Simulation summary

cluster of 6 tin atoms on the ruthenium (0001) surface with a quarter monolayer of oxygen ordered (2×2) in hcp hollow sites, most stable structure located, not reacted with the substrate; RPBE (remark: the same calculation in r2SCAN+rVV10 missed its lab check; a larger cell may hold a lower, longer shape); per-atom dissociation energy of the supported cluster into isolated adatoms -0.12 eV; E_(N−1) + E1 − EN (adsorbed clusters and isolated adatom) -0.40 eV; binding energy per atom relative to free atoms (positive = bound) 3.34 eV; fragmentation energy, N → 4 + 2 atoms, both fragments adsorbed -0.13 eV; fragmentation energy, N → 3 + 3 atoms, both fragments adsorbed -0.73 eV
an O vacancy with added N near the interface of amorphous SiO2 on amorphous InGaZnO4 (model 2), 0.4 Å into the amorphous SiO2 from interface 1; hybrid DFT (HSE06) (remark: one site in one model; shallow levels aren't counted); most stable defect charge state with the Fermi energy at the amorphous InGaZnO4 valence-band edge 1 e; thermodynamically stable charge state for EF at the a-InGaZnO4 CBM -1 e
dissociation of adsorbed SiH3Br into SiH2Br* and H* on Si-terminated Mo3Si(110); harmonic transition-state theory on RPBE//rev-vdW-DF2 (remark: it probably has a faster way to split); log10 k_fwd (s⁻¹) at 200 °C 10.4; log10 k_fwd (s⁻¹) at 300 °C 10.9; log10 k_fwd (s⁻¹) at 400 °C 11.3; reactive sticking coefficient at 300 °C (log10) 0.0
clean GaN(000-1) with a 2×2 Ga-adatom reconstruction, reaction Al(CH3)3(g) → Al(CH3)2* + CH3* (dissociative adsorption; Al(CH3)2 goes to the N rest atom and CH3 to the Ga adatom) at an adatom and the nearest rest atom (bare Ga and bare N), A = 1.05 nm² per surface cell; r²SCAN+rVV10 (remark: this method missed its lab check on barriers; a barrierless path may exist); Ea (relative to the adsorbed state) 0.01 eV; TS energy vs. separated reactants -2.86 eV; reverse barrier 1.02 eV
amorphous InGaZnO_x (In/Ga/Zn molar ratio 3/2/1), In atom (bonded to 5 O; 3.15 Å from the defect) at interstitial H (charge -1; as H on metal; nearest metals Zn at 1.8 Å, In at 1.9 Å, Ga at 2.9 Å, Zn at 3.1 Å and In at 3.1 Å); DFT (r2SCAN) (remark: such values missed their lab check, which had only other elements; a learned potential made the glass; usually not the lowest form at this charge); nuclear quadrupole interaction constant C_Q(¹¹⁵In) 207 MHz; asymmetry parameter of the nuclear quadrupole interaction 0.13
underdense amorphous InGaZnO4 of density 5.24 g/cm³, O atom (bonded to 4 In; 3.27 Å from the defect) at an O vacancy holding two H (charge +2; as one H on metal and a hydroxyl; the missing O was bonded to 2 In and 2 Zn; nearest metals In at 2.0 Å, In at 2.2 Å, Zn at 2.2 Å, Zn at 2.3 Å and Ga at 3.4 Å); DFT (r2SCAN) (remark: not checked against measurements; a learned potential made the glass; without the cell's charged background, about 0.2 eV higher per unit of positive charge; with the core hole its sign may differ); O 1s binding energy shift in the initial-state approximation, relative to the O mean in the pristine film -0.03 eV; ΔEB(O 1s, initial state) with respect to the same site in the defect-free cell 0.15 eV
Y-substituted polar orthorhombic Hf0.5Zr0.5O2 with Y on 6.25% of cation sites and 1.56% of the O sites vacant to compensate it, film orientation (111), biaxial strain -2%, one Hf15Zr15Y2O63 SQS, switching path: uniform, polar ↔ spacer layer swap; r²SCAN+rVV10 (remark: this method missed its lab check; real films switch at far lower fields); forward intrinsic coercive field (maximum-slope estimate from the switching path) 8.3 MV/cm; intrinsic coercive field for backward switching, from the steepest slope of the energy path 7.2 MV/cm
C3≡Si• dangling bond near the Al2O3/4H-SiC(0001) interface, 0.8 Å into the 4H-SiC from interface 1, the Si face, (0001), of 4H-SiC against Al2O3, total charge 0, reaction: Si• + H2 → Si-H + H; r²SCAN+rVV10 + transition-state theory with a kT/h prefactor (remark: one path at one site in one model; the same calculation in HSE06 missed its lab check); common logarithm of the forward rate coefficient in s⁻¹, with zero-point correction, at 125 °C 8.0; common logarithm of the forward rate coefficient in s⁻¹, with zero-point correction, at 400 °C 10.2